Crystal; Space group; Case; Method; Remark; Result
Si; -; Ge_{Si}–Si_{i}, charge -1, spin 1/2, about Cs symmetry, nucleus: Si with 3 Si at 2.29 to 2.47 Å and 1 Ge at 2.50 Å, part of the defect, 2.5 Å from the atom with the most spin; DFT-HSE06; "probably depends on the cell's size; sensitive to the k-mesh; the isotropic part lacks core polarization"; "²⁹Si a_iso -11.3 MHz; ²⁹Si dipolar hyperfine coupling T (A∥ = a_iso + 2T) -15.3 MHz"
α-cristobalite SiO2(101) with 4.9 single silanols per nm²; -; "etch step (*CH2)(*O)2SiF + HF(g) → (*CH2)(*O)SiF2 + *OH (HF breaking the Si-O back bond; CH2 in place of one of the site's O neighbours), 1.63 nm² cell"; HSE06-D3(BJ)//r²SCAN+rVV10 with a CCSD(T) cluster correction; not checked against measurements; "energy change on adsorption of the intact reactant (negative if bound) -0.68 eV; energy of reaction (infinitely separated reactants to product) 0.23 eV"
slab model of the orthorhombic Pca21 HfO2 (001) surface (free-standing, 4 cation layers); -; polarization along c, 1 OH⁻ adsorbed on the positive surface and 1 H⁺ on the negative surface per 26 Å² cell; r²SCAN+rVV10; not checked against measurements; "average nearest-neighbour bond length in cation plane 1 starting from the polarisation's positive face 2.077 Å; average nearest-neighbour bond length in cation plane 2 starting from the polarisation's positive face 2.133 Å; average nearest-neighbour bond length in cation plane 3 starting from the polarisation's positive face 2.130 Å; average nearest-neighbour bond length in cation plane 4 starting from the polarisation's positive face 2.095 Å"
wurtzite AlN; P63mc; interstitial Cr; DFT-HSE06; "a lower state may be missing; less sure for a partly filled d or f shell; the host's gap may be too narrow; this method missed its lab check"; "trap level E_t − E_v (3+/2+) 1.77 eV; trap depth E_c − E_t (3+/2+) 3.83 eV; trap level E_t − E_v (2+/1+) 2.88 eV; trap depth E_c − E_t (2+/1+) 2.72 eV; trap level E_t − E_v (1+/0) 4.45 eV; trap depth E_c − E_t (1+/0) 1.15 eV"
gaseous Bi(nPr)Cl2; -; -; PBE0-D3(BJ); -; "r(Bi-C) between the central atom and the ligand 2.249 Å; r(Bi-Cl) between the central atom and the ligand 2.444 Å; intrinsic atomic orbital (IAO) charge of the central Bi atom 0.99 e; net atomic charge of the central bismuth atom by Bader partitioning 1.33 e"
4H-SiC; P63mc, No. 186; B_{C}–F_{C}, 4H polytype, charge state +2, point group Cs; PBEsol at r²SCAN's lattice; -; "average B–Si bond length over 3 bonds to the defect B 1.891 Å; F–Si bond length at the defect 1.899 Å"
Si0.5Ge0.5(100)-(2×1), with one H on each dimer atom, after replacing 0.8 H per nm² by I; -; cell area 1.23 nm²; r²SCAN+rVV10; "from a provisional projection; one random arrangement of the alloy"; "average I–Ge ICOHP of added I bonded to 1 Ge -4.86 eV; ⟨ICOBI⟩(I–Ge), added I, CN_Ge = 1 0.91"
interstitial Cl in a non-crystalline In-Ga-Zn mixed oxide (In:Ga:Zn = 10:1:1 by moles of metal); -; mean over sites, E_F = E_CBM, vs. ½Cl2; DFT-r2SCAN; "a learned potential made the glass; not checked against measurements"; formation energy at charge -1 -0.67 eV
Mg-doped rutile TiO2 (1 Mg on Ti sites and 1 on interstitial sites per 16 f.u.); -; lowest-energy configuration found, relaxed to zero stress, space group Cm, parent rutile axes with a ≤ b; PBEsol on r²SCAN+rVV10 geometries; "not checked against measurements; the rutile cell can't hold a distortion that may lower it"; "⟨Z*_aa⟩ of Ti 5.37 e; average Z*_bb(Ti) 5.44 e; Born effective charge along c averaged over all Ti ions 6.93 e; ⟨Z*_aa⟩ of Mg 2.57 e; average Z*_bb(Mg) 2.22 e; Born effective charge along c averaged over all Mg ions 2.39 e"
gaseous GeO(OH)⁺; -; cation of: hydroxooxogermanium; ωB97M-V//ωB97X-D3(BJ); -; multiplicity of the most stable spin state 1
gaseous SnCl3(OAc); -; name: (acetato)trichlorotin; binary-encounter-Bethe (BEB) theory on Hartree-Fock orbitals with an ωB97M-V threshold; not checked against measurements; "σ_ion (total, electron impact, 100 eV) 17.8 Å²; σ_ion (total, electron impact, 200 eV) 14.3 Å²; σ_ion (total, electron impact, 500 eV) 8.45 Å²; σ_ion (total, electron impact, 1000 eV) 5.14 Å²"
bare Ru(0001) versus amorphous Si3N4 with 4.3 NH2 and 4.3 NH per nm²; -; "initial uptake of bis(ethylcyclopentadienyl)ruthenium after the inhibitor 1-hexyne (100 Pa; a layer with a one-molecule gap in each cell wherever it stays), partial pressure of the precursor: 10 Pa"; transition-state theory on rev-vdW-DF2//r²SCAN+rVV10 (no better than guessing on published processes); "this method missed its lab check on sticking probabilities; first steps on ideal surfaces, not a film's selectivity; one patch of a glass that a learned potential made; the slab has a lower form; this approach missed its lab check on selectivity; uptake on Ru(0001) is rough; uptake on Si3N4 is rough"; "log10 of the ratio of the uptake rate on Ru(0001) to that on Si3N4 at 150 °C -6.5; log10 of the ratio of the uptake rate on Ru(0001) to that on Si3N4 at 250 °C -5.3; log10 of the ratio of the uptake rate on Ru(0001) to that on Si3N4 at 350 °C -4.5"
TiSi; Pnma; interstitial C, under 1 bar each of CH4 and H2, if no compound forms; RPBE on rescaled r²SCAN geometries; not checked against measurements; "base-10 logarithm of the solid solubility of carbon at 100 °C in atoms per matrix atom -30.5; base-10 logarithm of the solid solubility of carbon at 400 °C in atoms per matrix atom -14.6; base-10 logarithm of the solid solubility of carbon at 800 °C in atoms per matrix atom -7.0"
gas-phase ligand-exchange reaction Pt(CH3)2(CO)2 + BH3 → PtH(CH3)(CO)2 + BH2CH3; -; -; PW6B95-D3(BJ)//ωB97X-D3(BJ); not checked against measurements; ΔH_rxn at 298 K -58.6 kJ mol⁻¹
beta-Si3N4; -; Re_{Si}, spin magnetic moments of 1 and 2 μB in charge states -4 and -5, respectively, metastable in charge state -4; DFT-r2SCAN; "one charge is never the lowest (negative U); a lower electronic state was found; an unsure charge correction; such barriers missed their lab check, and real ones can be far lower"; "classical e⁻ capture barrier (CCD curve crossing, q_initial = -4) 0.09 eV; E_b (Marcus), electron capture, q = -4 0.11 eV"
gaseous Si3H8; -; name: trisilane; B2GP-PLYP-D3(BJ)//ωB97X-D3(BJ); -; "vertical IP 9.93 eV; adiabatic ionization potential 9.09 eV"
the reactant complex of the gas-phase ligand exchange Rh(CH2CHCHCH2)Cp + AlCl3 → Rh(CH2CHCHCH2)Cl + AlCpCl2; -; singlet; ωB97X-D3(BJ); -; "separation of the aluminum and carbon atoms between which the reaction forms a bond 2.91 Å; MBO(Al–C) for the bond formed during the reaction 0.06"
amorphous InGaZnO4 with a low mass density of 5.24 g cm⁻³; -; "O atom (bonded to 1 In and 2 Ga; 3.15 Å from the defect) at interstitial H (charge -1; as a hydroxyl; nearest metals Ga at 2.4 Å, Zn at 2.5 Å, Zn at 2.5 Å, In at 2.6 Å and In at 3.1 Å)"; LAK on r²SCAN geometries; "such values missed their lab check; a learned potential made the glass; metals trap two of the electrons, and in HSE06 such forms are almost never as stable as charge +1; includes a lasting rearrangement of the glass"; ¹⁷O quadrupolar coupling constant C_Q 4.08 MHz
gaseous MoCp(allyl)(CO)⁺; -; doublet, cation of: (allyl)(carbonyl)(cyclopentadienyl)molybdenum; ωB97X-D3(BJ); -; "Hirshfeld spin population on the allyl ligand 0.04; spin population (Hirshfeld) of coordinated CO 0.01"
the third transition state in the aqueous cleavage of the Si-Ge bond of SiH(GeH3)F-GeH3 (a cluster model of SiGe) by HF; -; "3 further explicit waters, etchant at 1 mol/L, associative path; at this point: H transfer"; ωB97M-V/SMD//B3LYP-D4; -; "WBI of the Si–Ge bond to the leaving group 0.04; IAO atomic charge at the Si centre 1.33 e; leaving-germanium IAO charge -0.39 e"
Ni; Fm-3m, No. 225; [110] tensile deformation with full transverse and shear relaxation; DFT-r2SCAN; -; "true stress at 1% elongation 2.83 GPa; true stress at 2.5% elongation 6.14 GPa; true stress at 5% elongation 9.88 GPa; true stress at 6.2% elongation 10.8 GPa; true stress at 7.5% elongation 11.4 GPa; true stress at 8.5% elongation 11.6 GPa"
bare (100) face of TiN; -; "reaction [C8H10N]* + Ru(EtCp)2 → EtCp* + [C8H10N]Ru(EtCp)* (Ru(EtCp)2 = bis(ethylcyclopentadienyl)ruthenium) at a full inhibitor layer of N,N-dimethylaniline (bound by PhNMe2 → C8H10N* + ½ H2; 2.2 per nm²), less one molecule per cell,, supercell area of 1.78 nm²"; r²SCAN+rVV10; "not checked against measurements; from a constrained structure, not a true saddle; its electronic state is in doubt"; "ΔE_TS (vs. separated reactants) 4.34 eV; E_TS − E_IS, with the adsorbed state as initial state (IS) 5.70 eV"
lone Mn ad-atom directly on GaN(10-10), with no layer in between; -; -; transition-state theory on r²SCAN+rVV10; "this method missed its lab check on barriers; the prefactor is assumed, and may be tenfold off"; "site-to-site jump frequency per path along the second-easiest direction at 25 °C 5.5e-13 s⁻¹; site-to-site jump frequency per path along the second-easiest direction at 100 °C 7.5e-08 s⁻¹; site-to-site jump frequency per path along the second-easiest direction at 250 °C 0.058 s⁻¹; site-to-site jump frequency per path along the second-easiest direction at 400 °C 110 s⁻¹"
hydrogenated amorphous silicon carbon nitride (SiCN:H) with 39 at.% H (model composition Si36N22C28H54); -; one He atom, energetically preferred site in one glass model, centered 3.08 Å from the nearest atom of the unperturbed network, closest approach He–H at 3.09 Å; r²SCAN on r²SCAN+rVV10 geometries; "not checked against measurements; the glass is a bond-switching model"; solution energy (relative to the free gas, negative if bound) 0.00 eV